{"formula": "Pb2GaNbO6", "sg": "P4/mmm", "xc": "r²SCAN", "crystallographic density Dx [g/cm^3]": 8.836, "average nearest-neighbor distance [Å]": 2.116, "a [Å]": 3.983, "lattice constant c [Å]": 7.971, "mean distance d_avg of the 6 nearest atoms from the Ga site [Å]": 1.999}
{"formula": "trigonal ZrSnPt3Se10 (zirconium tin platinum selenide)", "sg": "P3m1", "case": "at 3 GPa", "xc": "GFN1-xTB (tight binding)", "computed band gap [eV]": 0.0}
{"formula": "tiemannite (HgSe)", "case": "-1.5% uniaxial strain along [111]", "xc": "PBEsol+D3(BJ)", "wavenumber of the lowest-lying optical phonon at the Brillouin zone centre (negative if imaginary) [cm-1]": 137.1}
{"formula": "trigonal PtGe (platinum germanide)", "sg": "P3m1", "xc": "DFT-LDA", "computed band gap [eV]": 0.0, "measured": "PtGe (B31, Pnma): band gap = 0 eV (a metal, no gap)"}